Relaxed structures from a DFT study of interstitial O at the As core of the perfect 60° dislocation in GaAs (F-43m)

They can include metastable forms and reference structures, such as a clean host or a free molecule. Learned potentials proposed many of the starting structures, and made any amorphous part.

The defect in the dipole's cell (As288Ga288O), relaxed in r2SCAN:
577
Lattice="18.9511 -19.7375 -0.8986 22.6495 19.7375 0.508 0 0 16.0337" pbc="T T T"
As 24.828 -0.434 -0.228
As 23.019 -3.709 0.013
Ga 18.339 -2.88 -0.002
Ga 25.324 -2.871 0.015
Ga 23.182 -6.173 0.142
As 16.103 -3.752 0.084
As 20.617 -16.862 0.209
Ga 22.984 -16.021 0.204
As 23.184 -13.559 0.236
As 25.607 -10.279 0.231
Ga 20.929 -9.453 0.222
As 20.876 -6.992 0.163
As 27.959 -6.924 0.208
Ga 16.27 -6.191 0.222
As 30.336 -3.437 0.19
Ga 16.115 -16.033 0.268
As 16.275 -13.58 0.327
Ga 25.55 -12.772 0.251
Ga 18.579 -12.739 0.265
As 18.624 -10.284 0.266
Ga 27.954 -9.445 0.273
Ga 30.3 -5.995 0.273
Ga 14.072 -9.476 0.385
As 14.014 -7.054 0.388
Ga 11.651 -3.003 0.399
As 11.126 -0.635 0.407
As 11.788 -10.285 0.511
Ga 32.873 -2.739 0.495
Ga 9.477 -6.365 0.619
As 7.165 -7.049 0.723
As 9.479 -3.984 0.741
As 40.409 -0.437 0.664
As 33.496 -0.318 0.74
Ga 35.906 0.447 0.694
As 36.455 2.869 0.838
Ga 5.121 -2.916 0.871
Ga 7.923 0.197 1.042
Ga 1.175 0.439 1.047
Ga 32.139 3.973 1.009
Ga 34.447 7.047 0.961
As 5.568 -0.507 1.066
As 29.904 3.113 1.144
As 32.134 6.361 1.061
As 8.342 2.627 1.15
Ga 27.567 7.078 1.241
Ga 29.818 10.282 1.163
O 10.092 2.549 1.272
Ga 11.645 3.522 1.297
As 11.357 6.032 1.259
Ga 13.684 6.946 1.331
As 13.674 9.459 1.277
As 27.527 9.497 1.257
Ga 25.32 13.57 1.339
Ga 25.453 3.744 1.413
As 18.42 6.154 1.41
As 25.32 6.189 1.353
Ga 20.722 6.983 1.404
As 20.673 9.443 1.377
Ga 16.015 10.281 1.35
Ga 22.975 10.276 1.351
As 23.019 12.73 1.38
As 16.067 12.767 1.355
Ga 18.426 13.56 1.397
As 25.464 16.016 1.419
As 16.287 2.842 1.47
As 23.221 2.86 1.506
Ga 18.581 3.688 1.495
As 18.615 16.023 1.458
Ga 20.987 16.863 1.466
As 14.459 -0.54 1.55
Ga 16.688 0.391 1.669
Ga 23.626 0.421 1.733
As 21.371 -0.441 1.752
As 28.277 -0.358 1.772
As 19.523 -3.717 2.025
Ga 21.798 -2.882 1.987
As 26.606 -3.659 2.064
Ga 14.935 -2.926 2.071
Ga 28.949 -2.772 2.122
Ga 30.268 0.907 2.067
Ga 19.52 -16.021 2.226
Ga 22.037 -12.734 2.244
As 22.093 -10.269 2.229
Ga 24.424 -9.455 2.225
As 17.423 -7.011 2.226
As 24.391 -6.979 2.162
Ga 19.701 -6.171 2.159
Ga 26.717 -6.139 2.187
As 17.187 -16.883 2.26
As 19.707 -13.563 2.263
Ga 15.182 -12.726 2.346
As 29.12 -10.323 2.296
Ga 17.485 -9.457 2.276
As 31.476 -6.888 2.309
As 15.201 -10.292 2.374
Ga 12.872 -6.255 2.409
As 12.749 -3.843 2.389
Ga 10.643 -9.516 2.538
Ga 33.854 -6.122 2.455
As 34.01 -3.637 2.506
As 10.617 -7.118 2.596
Ga 36.445 -2.862 2.57
As 36.96 -0.431 2.688
Ga 39.339 0.422 2.679
Ga 6.079 -6.208 2.753
As 6.163 -3.779 2.849
Ga 8.467 -3.083 2.786
Ga 32.568 0.733 2.789
Ga 35.461 3.792 2.863
As 35.541 6.214 2.943
As 33.171 3.087 2.982
As 9.041 -0.709 3.06
As 2.23 -0.419 3.054
Ga 4.598 0.422 3.096
As 5.113 2.858 3.129
Ga 31 7.119 3.088
As 30.969 9.52 3.145
Ga 7.524 3.641 3.234
Ga 28.764 3.908 3.166
As 7.756 6.119 3.168
As 28.722 6.314 3.227
Ga 10.152 6.884 3.241
As 24.118 9.457 3.348
Ga 12.491 10.317 3.26
Ga 26.399 10.307 3.278
As 26.429 12.742 3.326
Ga 13.177 0.248 3.439
As 12.793 2.726 3.363
As 26.603 2.914 3.423
As 14.908 6.134 3.36
As 21.893 6.161 3.414
Ga 17.228 6.977 3.401
Ga 24.169 7.009 3.362
As 17.19 9.452 3.364
Ga 19.517 10.268 3.382
As 19.572 12.732 3.399
Ga 21.899 13.563 3.396
Ga 24.415 16.882 3.444
As 19.784 2.859 3.527
Ga 15.073 3.65 3.463
Ga 22.054 3.705 3.495
As 22.083 16.021 3.462
As 17.909 -0.445 3.721
Ga 20.168 0.412 3.716
Ga 27.047 0.498 3.724
As 24.828 -0.434 3.781
As 23.019 -3.71 4.021
Ga 18.34 -2.879 4.007
Ga 25.324 -2.871 4.024
As 16.104 -3.751 4.093
As 20.606 -16.861 4.232
Ga 22.972 -16.023 4.242
As 23.186 -13.558 4.248
As 25.606 -10.27 4.243
Ga 20.929 -9.452 4.232
As 20.876 -6.992 4.171
As 27.96 -6.922 4.216
Ga 16.27 -6.191 4.23
Ga 23.183 -6.173 4.15
As 30.336 -3.437 4.198
Ga 16.115 -16.033 4.279
As 16.275 -13.579 4.336
Ga 25.553 -12.758 4.267
Ga 18.579 -12.739 4.276
As 18.624 -10.283 4.275
Ga 27.956 -9.442 4.281
Ga 30.3 -5.994 4.282
Ga 14.071 -9.474 4.393
As 14.013 -7.052 4.395
Ga 11.645 -2.999 4.413
As 11.139 -0.619 4.364
As 11.788 -10.285 4.519
Ga 32.872 -2.738 4.504
Ga 9.479 -6.361 4.627
As 7.167 -7.048 4.733
As 9.474 -3.978 4.748
As 40.405 -0.437 4.678
As 33.496 -0.317 4.749
Ga 35.905 0.447 4.704
As 36.455 2.869 4.848
Ga 5.168 -2.864 4.878
Ga 32.138 3.973 5.017
Ga 34.447 7.048 4.969
As 5.704 -0.447 5.077
Ga 8.137 0.323 5.057
Ga 1.17 0.439 5.068
As 8.829 2.738 5.138
As 32.134 6.361 5.069
As 29.904 3.113 5.151
Ga 27.568 7.078 5.249
Ga 29.82 10.283 5.172
Ga 11.39 3.462 5.269
As 11.329 6.007 5.265
Ga 13.669 6.926 5.336
As 13.663 9.446 5.286
As 27.528 9.498 5.266
Ga 25.333 13.587 5.347
Ga 25.453 3.744 5.422
As 18.421 6.156 5.42
As 25.321 6.189 5.362
Ga 20.724 6.986 5.414
As 20.677 9.447 5.386
Ga 16.008 10.273 5.359
Ga 22.98 10.282 5.36
As 23.029 12.738 5.389
As 16.063 12.761 5.364
Ga 18.423 13.557 5.407
As 25.5 16.038 5.427
As 16.3 2.838 5.499
As 23.221 2.86 5.516
Ga 18.591 3.691 5.515
As 18.613 16.021 5.469
Ga 20.985 16.862 5.478
As 14.457 -0.54 5.563
Ga 16.69 0.385 5.681
Ga 23.626 0.421 5.742
As 21.371 -0.441 5.761
As 28.276 -0.359 5.78
As 19.523 -3.716 6.033
Ga 21.799 -2.882 5.995
As 26.607 -3.658 6.072
Ga 14.937 -2.927 6.08
Ga 28.949 -2.772 6.13
Ga 30.268 0.907 6.074
Ga 19.514 -16.019 6.243
As 22.093 -10.267 6.239
Ga 24.423 -9.452 6.237
As 17.423 -7.011 6.235
As 24.39 -6.976 6.171
Ga 19.701 -6.17 6.167
Ga 26.718 -6.139 6.196
As 17.183 -16.882 6.274
As 19.707 -13.562 6.274
Ga 22.038 -12.732 6.252
As 29.121 -10.32 6.305
Ga 17.485 -9.456 6.284
As 31.476 -6.889 6.317
Ga 15.181 -12.724 6.354
As 15.2 -10.29 6.382
Ga 12.872 -6.255 6.416
As 12.749 -3.841 6.398
Ga 10.643 -9.515 6.546
Ga 33.853 -6.123 6.464
As 34.009 -3.637 6.515
As 10.617 -7.117 6.604
Ga 36.444 -2.862 6.58
As 36.957 -0.431 6.698
Ga 39.336 0.422 6.691
Ga 6.077 -6.206 6.761
Ga 8.461 -3.092 6.795
Ga 32.566 0.733 6.796
As 6.158 -3.776 6.859
Ga 35.458 3.793 6.87
As 33.169 3.088 6.99
As 35.54 6.215 6.951
As 9.045 -0.724 7.095
As 2.263 -0.417 7.054
Ga 4.644 0.432 7.08
As 5.199 2.861 7.113
Ga 7.659 3.615 7.14
Ga 31.001 7.119 7.097
Ga 28.766 3.908 7.174
As 7.763 6.109 7.17
As 28.723 6.314 7.236
Ga 10.144 6.888 7.247
As 30.97 9.52 7.154
As 12.676 2.707 7.325
Ga 12.491 10.317 7.269
Ga 26.399 10.308 7.286
As 26.428 12.743 7.335
Ga 13.153 0.236 7.444
As 26.606 2.914 7.43
Ga 15.001 3.636 7.439
As 14.889 6.122 7.367
As 21.893 6.161 7.423
Ga 17.217 6.966 7.408
Ga 24.17 7.009 7.371
As 17.184 9.444 7.372
As 24.119 9.458 7.356
Ga 19.513 10.264 7.39
As 19.572 12.73 7.407
Ga 21.901 13.564 7.403
Ga 24.429 16.887 7.447
As 19.788 2.858 7.541
Ga 22.057 3.705 7.507
As 22.093 16.022 7.468
As 17.908 -0.446 7.734
Ga 20.168 0.409 7.726
Ga 27.048 0.498 7.732
As 24.829 -0.435 7.789
As 23.02 -3.708 8.03
Ga 18.34 -2.88 8.016
Ga 25.325 -2.871 8.032
As 16.103 -3.751 8.103
As 20.638 -16.861 8.227
Ga 23.024 -16.03 8.223
As 25.609 -10.278 8.249
Ga 20.928 -9.45 8.24
As 20.876 -6.991 8.18
As 27.959 -6.923 8.225
Ga 16.27 -6.191 8.239
Ga 23.182 -6.171 8.159
As 30.335 -3.437 8.206
Ga 16.107 -16.031 8.286
As 16.273 -13.578 8.343
As 23.19 -13.561 8.253
Ga 25.556 -12.77 8.269
Ga 18.577 -12.736 8.283
As 18.623 -10.281 8.283
Ga 27.956 -9.443 8.29
Ga 30.3 -5.994 8.29
Ga 14.071 -9.474 8.401
As 14.013 -7.052 8.403
Ga 11.645 -3.015 8.427
As 11.135 -0.641 8.394
As 11.788 -10.285 8.527
Ga 32.87 -2.739 8.512
Ga 9.477 -6.366 8.636
As 7.165 -7.048 8.741
As 40.418 -0.437 8.68
Ga 35.9 0.447 8.712
As 9.47 -3.983 8.758
As 33.492 -0.317 8.757
Ga 5.168 -2.858 8.89
As 36.449 2.87 8.856
Ga 32.139 3.972 9.026
Ga 34.447 7.047 8.977
As 5.705 -0.442 9.087
Ga 8.135 0.328 9.082
Ga 1.19 0.441 9.063
As 32.135 6.361 9.077
As 8.823 2.741 9.155
As 29.904 3.113 9.161
Ga 29.819 10.283 9.18
Ga 11.365 3.448 9.291
As 11.322 6 9.272
Ga 13.659 6.921 9.347
Ga 27.569 7.078 9.257
As 13.661 9.443 9.294
As 27.528 9.497 9.274
Ga 25.458 3.744 9.429
As 18.415 6.152 9.426
As 25.322 6.189 9.37
Ga 20.72 6.983 9.421
As 20.674 9.444 9.394
Ga 16.006 10.27 9.367
Ga 22.978 10.281 9.368
As 23.029 12.738 9.397
As 16.064 12.759 9.372
Ga 18.424 13.557 9.414
Ga 25.333 13.588 9.356
As 25.501 16.04 9.435
As 16.263 2.834 9.484
As 23.228 2.859 9.522
Ga 18.566 3.686 9.512
As 18.617 16.021 9.475
Ga 20.991 16.863 9.482
As 14.447 -0.541 9.571
Ga 16.68 0.384 9.689
As 21.372 -0.442 9.77
As 28.277 -0.359 9.789
Ga 23.627 0.419 9.751
As 19.525 -3.717 10.041
Ga 21.8 -2.883 10.004
As 26.607 -3.659 10.081
Ga 14.934 -2.928 10.089
Ga 28.95 -2.772 10.139
Ga 30.268 0.907 10.085
Ga 19.518 -16.02 10.23
As 22.094 -10.268 10.245
Ga 24.424 -9.453 10.24
As 17.423 -7.011 10.243
As 24.391 -6.977 10.178
Ga 19.701 -6.171 10.176
Ga 26.718 -6.139 10.204
As 17.185 -16.882 10.272
As 19.708 -13.562 10.277
Ga 22.039 -12.733 10.256
As 29.122 -10.321 10.314
Ga 17.485 -9.456 10.293
As 31.476 -6.889 10.325
Ga 15.181 -12.725 10.362
As 15.201 -10.291 10.389
Ga 12.873 -6.261 10.426
As 12.75 -3.848 10.412
Ga 33.853 -6.123 10.471
As 34.01 -3.637 10.522
Ga 10.643 -9.518 10.554
As 10.616 -7.12 10.612
Ga 36.444 -2.862 10.584
As 36.958 -0.431 10.702
Ga 39.337 0.422 10.689
Ga 6.076 -6.208 10.769
Ga 8.46 -3.095 10.807
Ga 32.566 0.733 10.807
As 6.157 -3.777 10.869
Ga 35.457 3.794 10.881
As 33.169 3.088 11
As 35.54 6.215 10.96
As 9.042 -0.727 11.115
As 2.262 -0.417 11.06
Ga 4.642 0.433 11.089
As 5.199 2.86 11.126
Ga 31.001 7.118 11.105
Ga 7.657 3.616 11.157
Ga 28.766 3.907 11.183
As 7.764 6.109 11.181
As 28.723 6.313 11.244
As 30.969 9.519 11.161
As 12.676 2.703 11.337
Ga 10.145 6.887 11.254
Ga 12.491 10.317 11.277
Ga 26.398 10.307 11.294
As 26.427 12.742 11.343
As 26.606 2.913 11.44
Ga 15 3.635 11.446
As 14.889 6.121 11.374
As 21.893 6.16 11.429
Ga 17.216 6.966 11.417
Ga 24.169 7.008 11.378
As 17.184 9.443 11.38
As 24.118 9.457 11.364
Ga 19.513 10.264 11.398
As 19.572 12.729 11.415
Ga 21.901 13.564 11.41
Ga 13.153 0.231 11.462
As 19.789 2.857 11.532
Ga 22.057 3.704 11.506
As 22.092 16.022 11.475
Ga 24.427 16.887 11.454
As 17.905 -0.448 11.739
Ga 20.166 0.409 11.732
Ga 27.048 0.497 11.741
As 24.83 -0.435 11.798
As 23.02 -3.71 12.039
Ga 18.341 -2.881 12.023
Ga 25.324 -2.872 12.041
As 16.104 -3.752 12.109
As 20.613 -16.862 12.225
Ga 22.982 -16.026 12.212
Ga 20.929 -9.452 12.247
As 20.876 -6.992 12.188
As 27.96 -6.923 12.233
Ga 16.27 -6.192 12.247
Ga 23.183 -6.174 12.167
As 30.336 -3.437 12.215
Ga 16.115 -16.033 12.291
As 23.188 -13.56 12.259
Ga 25.555 -12.76 12.274
Ga 18.579 -12.739 12.289
As 18.624 -10.284 12.291
As 25.607 -10.271 12.255
Ga 27.956 -9.443 12.298
Ga 30.3 -5.994 12.298
As 16.275 -13.579 12.351
Ga 14.072 -9.478 12.409
As 14.015 -7.057 12.411
Ga 11.644 -3.019 12.439
As 11.134 -0.644 12.413
As 11.788 -10.285 12.536
Ga 32.873 -2.739 12.52
Ga 9.477 -6.37 12.644
As 7.164 -7.051 12.748
As 40.406 -0.437 12.684
Ga 35.906 0.447 12.719
As 9.469 -3.989 12.767
As 33.497 -0.317 12.765
Ga 5.165 -2.864 12.9
As 36.455 2.87 12.863
Ga 32.138 3.973 13.036
Ga 34.446 7.047 12.986
As 5.698 -0.447 13.095
Ga 8.126 0.325 13.102
Ga 1.171 0.44 13.06
As 32.134 6.361 13.086
As 8.832 2.736 13.167
As 29.904 3.113 13.171
Ga 29.818 10.28 13.188
Ga 11.394 3.459 13.317
As 11.331 6.005 13.279
Ga 27.567 7.077 13.265
As 13.663 9.446 13.302
As 27.526 9.495 13.282
Ga 25.453 3.743 13.437
As 18.42 6.154 13.433
As 25.32 6.188 13.378
Ga 13.669 6.925 13.358
Ga 20.723 6.985 13.428
As 20.676 9.446 13.401
Ga 16.008 10.273 13.375
Ga 22.979 10.282 13.376
As 23.028 12.738 13.405
As 16.063 12.761 13.379
Ga 18.423 13.557 13.421
Ga 25.332 13.586 13.364
As 25.497 16.037 13.443
As 16.302 2.835 13.471
As 23.221 2.859 13.529
Ga 18.591 3.689 13.509
As 18.613 16.021 13.482
Ga 20.985 16.862 13.487
As 14.448 -0.54 13.586
Ga 16.682 0.383 13.696
As 21.371 -0.442 13.776
As 28.277 -0.359 13.798
Ga 23.626 0.42 13.758
As 19.523 -3.717 14.05
Ga 21.798 -2.883 14.012
As 26.607 -3.659 14.09
Ga 14.936 -2.927 14.094
Ga 28.95 -2.772 14.147
Ga 30.269 0.907 14.093
Ga 19.52 -16.021 14.243
As 24.391 -6.979 14.188
Ga 19.701 -6.171 14.184
Ga 26.718 -6.14 14.213
As 17.187 -16.883 14.283
As 19.707 -13.564 14.286
Ga 22.037 -12.734 14.263
As 22.093 -10.269 14.254
As 29.121 -10.323 14.322
Ga 17.485 -9.458 14.3
Ga 24.424 -9.455 14.251
As 17.423 -7.012 14.252
As 31.477 -6.888 14.334
Ga 15.182 -12.726 14.37
As 15.201 -10.292 14.399
Ga 12.874 -6.265 14.433
As 12.755 -3.855 14.416
Ga 33.854 -6.122 14.479
As 34.01 -3.637 14.531
Ga 10.642 -9.518 14.563
As 10.617 -7.121 14.621
Ga 36.445 -2.862 14.594
As 36.96 -0.431 14.712
Ga 39.34 0.422 14.701
Ga 6.076 -6.212 14.776
Ga 8.462 -3.096 14.815
Ga 32.568 0.733 14.814
As 6.156 -3.783 14.877
Ga 35.461 3.792 14.888
As 33.171 3.087 15.007
As 35.541 6.214 14.969
As 9.035 -0.729 15.131
As 2.23 -0.42 15.061
Ga 4.597 0.423 15.075
As 5.132 2.857 15.115
Ga 7.551 3.634 15.075
Ga 31 7.118 15.114
Ga 28.764 3.907 15.192
As 7.761 6.116 15.182
As 30.968 9.519 15.17
As 12.783 2.724 15.316
As 28.722 6.314 15.253
Ga 10.155 6.884 15.262
Ga 12.492 10.318 15.285
Ga 26.398 10.305 15.302
As 26.603 2.914 15.448
Ga 15.068 3.645 15.428
As 14.905 6.13 15.383
As 21.892 6.16 15.438
Ga 17.226 6.975 15.425
Ga 24.169 7.008 15.386
As 17.19 9.45 15.388
As 24.117 9.456 15.372
Ga 19.517 10.267 15.406
As 19.571 12.732 15.423
As 26.426 12.739 15.352
Ga 21.899 13.563 15.418
Ga 13.145 0.242 15.473
As 19.784 2.859 15.547
Ga 22.054 3.704 15.518
As 22.084 16.021 15.482
Ga 24.416 16.882 15.458
As 17.909 -0.445 15.747
Ga 20.168 0.411 15.739
Ga 27.047 0.498 15.749
